First-principles data

[a photodiode's simulation (drift-diffusion, with HSE06's gap and carriers and r2SCAN+rVV10's spectrum)] trigonal Te4Se in P3121, #152, wavelength: 1000, thickness: 600, diameter: 5, bias: 1.2, gap: HSE06, bands: hse06: photodiode bandwidth = 61.51 GHz, quantum efficiency at 1000 nm = 100 %, bandwidth-efficiency product = 61.49 GHz, saturation current density = 20828.9 A/cm²
[r2SCAN+rVV10] orthorhombic Zn2AsP in Pca21, #29: magnetic moment = 0.00 μB/atom
[Boltzmann equation in r2SCAN] cubic cesium magnesium tin chloride (Cs2MgSnCl6) in Fm-3m, #225, temperature: 300: mean width of the phonons, as a share of their frequency, at 300 K by the Boltzmann equation in r2SCAN = 22.34 %
[DFT (r2SCAN)] tetragonal magnesium palladium phosphide (Mg3PdP2) in P-4m2, #115: magnetic moment = 0.00 μB/atom
[DFT (r2SCAN)] orthorhombic CdAsP in I212121, #24, (211) surface: surface energy = 0.59 J/m2
[DFT (r2SCAN)] rhombohedral Ga2MgSiN4 in R-3, #148: formation energy = -0.71 eV/atom
[r2SCAN+rVV10] rhombohedral MgGaBO6C in R3, #146: formation energy = -2.30 eV/atom
[r2SCAN+U] tetragonal manganese tantalum oxide (Mn3Ta2O8) in I41/a, #88: shear modulus = 47 GPa, Young's modulus = 126 GPa